DFT results

[r2SCAN+rVV10] Zn adatom on free-standing single-layer hexagonal BN with a four-atom vacancy (one N plus its three nearest neighbours) whose 6 rim atoms are singly H-terminated, where it lands: minimum Zn–H separation = 3.08 angstrom